gas-phase dissociative electron attachment e⁻ + GaH2(NHMe) → GaH2 + NHMe⁻ by r2SCAN-D4//ωB97X-D3(BJ) (remark: not checked against measurements) -> minimum energy thermochemically required for the reaction at 0 K 3.22 eV
hexagonal gallium(III) nitride, Al_Ga–Nᵢ, charge +1, spin 1, about Cs symmetry, nucleus: Ga with 4 N at 1.96 Å, 2.92 Å from the atom with the most spin by DD-PBE0 on HSE06 geometries (remark: the isotropic part lacks core polarization) -> ⁶⁹Ga isotropic hyperfine coupling -8.23 MHz, anisotropic part (A∥ − a_iso)/2 of the ⁶⁹Ga hyperfine interaction 0.62 MHz
SiCl3 adsorbed on Ni/Si-terminated NiSi(111) by r2SCAN+rVV10//rev-vdW-DF2 (remark: the same calculation in rev-vdW-DF2 missed its lab check) -> formation energy taking HCl(g), SiH₄(g) and H₂(g) as reference states -3.72 eV
aqueous cleavage of the Si-N bond of Si(OH)3-NH2 (a cluster model of silicon nitride) by water (helped by NH4⁺), associative pathway, 3 additional explicit waters, etchant concentration 1 mol/L by PBE0-D3(BJ)/SMD//B3LYP-D4 (remark: this method missed its lab check; the change with temperature is unreliable; ωB97M-V's Si-N barriers are far below those from measured etch rates) -> log10 of the Eyring rate constant per bond (s⁻¹) at 80 °C and 1 M etchant 6.4
amorphous HfO₂ with 6.7 F atoms/nm², Cl atom (in ClMoO2; bonded to Mo) of reacted MoO2Cl2 (split into ClMoO2 (on Hf and O) and Cl (on Hf)), adsorbate coverage of 0.84 per nm² by r2SCAN+rVV10 (remark: one small patch, and a learned potential made the glass; the surface is metastable, as it has a lower form; other products may be lower) -> length of the Cl–Mo bond 2.24 Å, z − z(top heavy atom of the adsorbate-free surface) 1.1 Å
HfSi (Pnma), Si vacancy by PBEsol + transition-state theory with r2SCAN vibrations (remark: the same calculation in r2SCAN missed its lab check on diffusion in compounds) -> log10 of the defect diffusion coefficient along the c axis in cm²/s at 300 °C -31.8
ion-pair production in the gas phase (e + GeCl(OH)₃ → GeCl(OH)₂⁺ + OH⁻ + e) by r2SCAN-D4//ωB97X-D3(BJ) (remark: not checked against measurements) -> minimum energy thermochemically required for the reaction at 0 K 10.62 eV
aqueous [Al(C₂O₄)₂(H₂O)₂]⁻ ion, octahedral, singlet, ligand bound by 4 carboxyl O; ligand, in any protonation state: oxalate by ωB97M-V/SMD//B3LYP-D4 with no outer waters -> Al partial atomic charge (IAO) 1.48 e, mean intrinsic atomic orbital charge per oxalate ligand -1.44 e, IAO charge per coordinated H2O (avg.) 0.21 e, charge of the most positive hydrogen atom in the intrinsic atomic orbital basis 0.449 e
beta-trisilicon tetranitride, point defect Fe_Si, orientation-averaged, defect charge -2, spin moment 4 μB, concentration 1·10²⁰ cm⁻³, neglecting scattering by free electrons and holes by HSE06 (partly with r2SCAN force constants) + T-matrix and Boltzmann transport (remark: the same calculation in r2SCAN missed its lab check on dopants that give free carriers; the defect's scattering is probably a little low; leaves out scattering by the defect's spin or reorientation; may not be converged in the phonon mesh; this method makes the pure crystal's conductivity far too high) -> κL (300 K, defect IFC perturbation only) 84.6 W m⁻¹ K⁻¹
SiH(OH₂) + H⁺ + 2e⁻ channel in the electron ionization of gas-phase SiH₂(OH₂) by B2GP-PLYP-D3(BJ)//ωB97X-D3(BJ) (remark: not checked against measurements) -> minimum energy thermochemically required for the reaction at 0 K 16.78 eV
step H₂O* + Cl* → HCl* + OH* on Mo₅Si₃(110) with Si termination by RPBE//rev-vdW-DF2 -> reaction barrier referenced to the separately adsorbed reactants 0.79 eV
surface reaction RuOF₄(ads) + Zn(ads) → RuOF₃(ads) + ZnF(ads) on Ru(0001) by harmonic transition-state theory on optB88-vdW//rev-vdW-DF2 (remark: the same calculation in rev-vdW-DF2 missed its lab check on barriers; the saddle is only one stage's, and another may be higher; DFT didn't follow the whole path) -> log10(kf/s⁻¹) at 200 °C, per site at unit coverages 13.0, log10(kf/s⁻¹) at 300 °C, per site at unit coverages 13.0, log10(kf/s⁻¹) at 400 °C, per site at unit coverages 13.0, log10 of the backward rate constant in site⁻¹ s⁻¹ at 300 °C and unit coverages 6.5
Si(111) surface with each topmost Si atom bonded to one H atom, etch step (*Si)3Si(OH) + H2O(g) + H2O(g) → (*Si)2Si(OH)2 + *SiH + H2O(g) (H2O breaking the Si-Si back bond, with a second H2O as the proton's relay), periodic slab with a lateral area of 1.15 nm² by transition-state theory on HSE06-D3(BJ)//r2SCAN+rVV10 (remark: r2SCAN+rVV10 missed its lab check on barriers) -> log₁₀ of the surface reaction rate constant k (s⁻¹) from the adsorbed state at 25 °C -31.2, log₁₀ of the surface reaction rate constant k (s⁻¹) from the adsorbed state at 250 °C -13.3, log₁₀ of the surface reaction rate constant k (s⁻¹) from the adsorbed state at 600 °C -3.8
bare Cu(111) slab, reaction Ru(EtCp)2 → C14H17Ru* + H* (by C-H scission; Ru(EtCp)2 = bis(ethylcyclopentadienyl)ruthenium) at a full inhibitor layer of HCOOH (bound by HCOOH → CHO2* + ½ H2; 6.7 per nm²), lateral cell area: 1.48 nm² by r2SCAN+rVV10 (remark: an unconfirmed saddle; the inhibitors move aside, over an unknown barrier) -> qB(reacting Cu, TS) from Bader charge analysis 0.20 e, qB(reacting C, TS) from Bader charge analysis -0.17 e, qB(reacting H, TS) from Bader charge analysis -0.13 e
aluminum (110) surface, bare before adsorption, with 8.9 × 10¹⁴ N atoms/cm² adsorbed, lateral cell area of 0.90 nm² by r2SCAN+rVV10 (remark: a rebuilt layer, which a real surface needn't reach; from a provisional projection) -> mean Al–Al back-bond ICOHP before modification (intact bonds, lifted surface Al bonded to 2 added N) -1.84 eV, average ICOHP per intact back bond to Al on the modified surface (raised surface Al coordinated by 2 added N) -1.61 eV
δ-tungsten monocarbide, single-crystalline, (101̄1) top surface, I ∥ [1̄21̄0], specularity parameter p = 0 at all surfaces by r2SCAN + a Boltzmann size-effect model (remark: not checked against measurements; its bulk resistivity comes from a calculation that missed its lab check) -> line resistivity at 295 K (5 nm CD, aspect ratio 1) 54.5 micro-ohm cm, line resistivity at 295 K (10 nm CD, aspect ratio 1) 34.6 micro-ohm cm, line resistivity at 295 K (20 nm CD, aspect ratio 1) 23.9 micro-ohm cm
aqueous cleavage of the Si-N bond of Si(OH)3-NHSiH3 (a cluster model of silicon nitride) by water (helped by acetic acid), associative pathway, 3 additional explicit waters, etchant concentration 1 mol/L by B3LYP-D4/C-PCM (remark: this method missed its lab check; ωB97M-V's Si-N barriers are far below those from measured etch rates) -> increase in Gibbs energy at 25 °C across the pair of points setting the barrier in ωB97M-V 46.3 kJ/mol
wurtzite AlN with Zn on 12.5% of the cation sites and Sn on 12.5% of the cation sites, stress-free, one quasi-random Al36Zn6Sn6N48 cell, single domain by r2SCAN (remark: not checked against measurements) -> elastic stiffness constant C11 354 GPa, elastic stiffness constant C12 130 GPa, elastic stiffness constant C13 102 GPa, elastic stiffness constant C33 342 GPa, elastic stiffness constant C44 100 GPa
SiMe3(NMe2) adsorbed on bare α-Al2O3(0001), molecular adsorbate, areal density 0.73 nm⁻² by r2SCAN+rVV10 -> net atoms-in-molecules (Bader) charge on the adsorbate 0.01 e, ΔE_vac on adsorption -0.67 eV
gas-phase reaction Al(OEt)3 + HF → AlF(OEt)2 + EtOH by ωB97M-V//PBE0-D3(BJ) (remark: not checked against measurements) -> ΔH_rxn at 298 K -45.0 kJ/mol, reaction Gibbs free energy at 298 K and 1 bar -57 kJ/mol, reaction Gibbs free energy at 500 K and 1 bar -67 kJ/mol, reaction Gibbs free energy at 700 K and 1 bar -77 kJ/mol
gaseous Ru(cod)(CO)3, name: tricarbonyl(1,5-cyclooctadiene)ruthenium by binary-encounter-Bethe (BEB) theory on Hartree-Fock orbitals with an ωB97M-V threshold (remark: not checked against measurements; Hartree-Fock's electronic state may differ from DFT's) -> total electron impact ionisation cross-section at 8 eV 0.0957 Å², total electron impact ionisation cross-section at 10 eV 0.640 Å², total electron impact ionisation cross-section at 12 eV 1.67 Å², total electron impact ionisation cross-section at 15 eV 4.09 Å², total electron impact ionisation cross-section at 20 eV 9.62 Å², total electron impact ionisation cross-section at 30 eV 19.4 Å²
reaction of HF with GeHF₂–SiH₃ (model compound for SiGe) that cleaves the Ge–Si linkage in aqueous solution, 3 additional explicit water molecules, 1 M etchant, associative pathway, not the lowest path found by PBE0-D3(BJ)/SMD//B3LYP-D4 (remark: this method missed its lab check; ωB97M-V's barriers for Ge and SiGe are far above those from measured etch rates) -> Gibbs energy of activation at 25 °C taken as the largest increase from the reactants or any preceding minimum 182.9 kJ/mol
reaction 10/3 IrAl(s) + Ir(Me-amd)(CO)2(g) → 2/3 Al2O3(s) + 2 AlN(s) + 13/3 Ir(s) + 15/4 C(s) + 9/4 CH4(g), Me-amd: N,N'-dimethylacetamidinate by RPBE//rev-vdW-DF2 (remark: this method missed its lab check, putting depositions too far uphill) -> reaction energy without zero-point or thermal corrections -6.48 eV, thermodynamic driving force as ΔG of reaction at 200 °C, each gas at 1 bar -6.45 eV, thermodynamic driving force as ΔG of reaction at 300 °C, each gas at 1 bar -6.41 eV, thermodynamic driving force as ΔG of reaction at 400 °C, each gas at 1 bar -6.37 eV
monoclinic ZrO2 (P21/c), Cl on O's site, charge 0, spin 1/2, on the O site with 3 Zr at a mean 2.09 Å, about C1 symmetry, nucleus: Zr with 6 O at 2.10 to 2.27 Å and 1 Cl at 2.44 Å, with the most spin by DD-PBE0 on HSE06 geometries (remark: hardly checked against measurements for such a metal; much of the isotropic part may be the PAW potential's error; the isotropic part is numerically unsure by about 3 MHz; the orbital term is left out, and may be large; the isotropic part lacks core polarization) -> isotropic hyperfine parameter a for zirconium-91 66.2 MHz